When an O atom (bonded to 3 In and 2 Zn; 2.92 Å from the defect) at an O vacancy holding one H (charge +1; as H on metal; the missing O was bonded to 2 In and 2 Zn; nearest metals Zn at 2.0 Å, Zn at 2.0 Å, In at 2.1 Å, Zn at 3.2 Å and Ga at 3.3 Å) in amorphous InGaZnO4 quenched at 270 K/ps is calculated with DFT-r2SCAN (remark: such values missed their lab check; a learned potential made the glass; includes a lasting rearrangement of the glass), the nuclear quadrupole coupling constant C_Q of ¹⁷O is -1.24 MHz and the asymmetry parameter η of the electric field gradient tensor is 0.88.